Computed values

SrAl, (11-20) film, about 9 Å thick, with Ga for the outermost Al by optB88-vdW -> density of states N(E) averaged over approximately E$_F$ ± 0.2 eV 1.005 states/eV per atom
MgScHfFe (space group P4mm, No. 99), (110) facet, 10.8 Å film by PBEsol+DMFT -> largest persistent d-electron local moment in the paramagnet 0.223 Bohr magnetons, largest instantaneous d-shell magnetic moment 1.740 Bohr magnetons, quasiparticle mass renormalisation 1.136
Sc4CP2 (space group Pbam), (100) surface, 12.9 Å film by r2SCAN -> average nearest-neighbor distance ⟨d$_{NN}$⟩ 2.376 Å, slab thickness d between the centres of the outermost atoms 12.19 Å, minimum nearest-neighbour distance 2.208 Å
Ba$_2$NbSnO$_6$ (space group Fm-3m, No. 225) by r2SCAN -> density of states N(E) averaged over approximately E$_F$ ± 0.4 eV 0.202 states/eV per atom
HfVS4 (space group P-3m1), neutral Hf-on-V antisite, 36-atom cell by rVV10 -> mean outward relaxation of the nearest neighbours around the defect 0.112 Å
Ba$_3$SiO$_5$ (space group I4/mcm, No. 140), Cd$_{\mathrm{Si}}$ defect, 1 in 4 by PBEsol -> total magnetic moment per cell 2 Bohr magnetons, highest spin magnetic moment among all atomic sites 0.279 Bohr magnetons
MgTi2C (space group R-3m), N substituting for C, 1 in 7 by r2SCAN -> density of states N(E) averaged over approximately E$_F$ ± 0.4 eV 0.560 states/eV per atom
AuAgIn (space group I4mm, No. 107), (110) facet, 11.2 Å film by HSE06 -> theoretical bandgap 0.00 eV
Pt$_2$Au$_{13}$ (space group P-1, No. 2), V$_{\mathrm{Au}}^{0}$ defect (site 4 of 7), 30-atom cell by HSE06 -> density of states N(E) averaged over approximately E$_F$ ± 0.4 eV 0.246 states/eV per atom
SrPdZnGe2 (space group I-4m2), neutral Sr interstitial, 25-atom cell, from the pure elements by r2SCAN -> defect formation energy 3.53 eV
Hf$_2$Nb$_3$TiC$_6$ (space group C2/m, No. 12), (100) facet, 14.3 Å film by r2SCAN -> average nearest-neighbor distance ⟨d$_{NN}$⟩ 2.181 Å, slab thickness d between the centres of the outermost atoms 12.64 Å, minimum nearest-neighbour distance 2.102 Å
BaHfSe$_3$ (space group P-1, No. 2) by HSE06 -> mean atomic volume 29.0 Å³/atom